Compound, Space group, Theory, Formation energy per atom [eV per atom]
Al2PSb, I-42d, HSE06+D3, -0.40